Computed values

triclinic CsGeTaS5 in P-1, No. 2, +1.2% biaxial strain in the (001) plane by SOGGA11 → computed direct band gap 1.347 eV
rhombohedral GeSi3C3 in R3m, No. 160, at 10 GPa by r2SCAN → lattice constant a 2.942 Å, c-axis lattice parameter 63.78 Å, crystal density 4.021 g/cm^3, mean distance to the closest neighbouring atom 1.886 Å, shortest Ge–neighbor distance in the first coordination shell 1.882 Å, longest Ge bond length in the first coordination shell 2.942 Å
Pb4CdTe5 in I4/mmm, -1% biaxial strain in the (001) plane by r2SCAN → average volume per atom 33.0 Å^3/atom
trigonal Pd2RuW2Si4 in P3m1, No. 156 by PBEsol → average volume per atom 16.2 Å^3/atom
monoclinic Ti2HfSi3 in C2, No. 5 by PET-OMat-S (machine-learned potential) → formation energy from the elements -0.76 eV/atom
tetragonal IrFe3Hf4 in P4/mmm, No. 123 by TASK → density of electronic states g(E) within roughly 0.2 eV on either side of the Fermi level 0.613 states/eV per atom, maximum site-projected spin moment 2.238 Bohr magnetons
monoclinic H4FeO2Br2 in C2/m, No. 12, spins up-down-up-down by PBEsol → computed band gap 0.00 eV
orthorhombic Zn3HgSe2Te2 in Pmm2, No. 25 by Stillinger-Weber (force field) → Voigt–Reuss–Hill shear modulus 22.27 GPa, Hill-averaged Young's modulus 59.42 GPa, Poisson's ratio (Hill) 0.334, aggregate compressional wave velocity VP 3.770 km/s, vt (polycrystal) 1.881 km/s, ΘD (elastic) 210.2 K
L12 Ni3Ge in Pm-3m, No. 221, at 9 GPa by PBEsol → average volume per atom 10.6 Å^3/atom
trigonal MgCa2S3 in P-3m1, No. 164 by DD-PBE0 → computed direct band gap 4.680 eV
cubic Al2Ru in Fm-3m, No. 225, on the lattice of PtAl2 by MACE-MPA-0 (machine-learned potential) → bulk modulus B 108 GPa
tetragonal W2CdSrO8 in I-4, No. 82 by TPSS → CBM effective mass 0.90 m₀